{"compound": "tetragonal TiIr", "system": "(100) facet, terminated by a half layer of Ir, with Ti beneath", "method": "r²SCAN", "surface energy σ [J/m²]": 2.7}
{"compound": "cubic tin(IV) sulfide", "space_group": "Fd-3m, no. 227", "system": "(111) facet, terminated by a half layer of Sn, with 4 S beneath", "method": "r²SCAN", "surface energy σ [J/m²]": 0.4}